First-principles data

- an O vacancy near the interface of amorphous La2O3 on amorphous SiO2, 4.6 Å into the amorphous SiO2 from interface 2, at a site bonded to 2 Si: HISS (remark: one site in one model; one charge is only metastable; the defect moves or rebonds away from this site; includes a wider rearrangement of the stack; not converged with the cell's size; an unsure charge correction; the same calculation in HSE06 missed its lab check) transition level above valence band of amorphous La2O3 (+2/+1) 7.61 eV
- oxygen-vacancy–hydrogen complex near the interface of an amorphous La2O3 film on amorphous HfO2, 0.5 Å into the amorphous HfO2 from interface 1: r²SCAN (remark: one site in one model; a metastable level in HSE06; the glass itself may hold the carrier; the same calculation in HSE06 missed its lab check) transition level above valence band of amorphous La2O3 (+1/0) 3.61 eV, transition level above valence band of amorphous La2O3 (0/-1) 3.45 eV